Calculated properties

| crystal | symmetry | theory | remark | computed energy band gap [eV] |
|---|---|---|---|---|
| Na2NiScO4 | P-1 | r²SCAN+U | - | 0.8 |
| TmNi4In2 | I4/mmm | r²SCAN | 4f levels left out | 0.0 |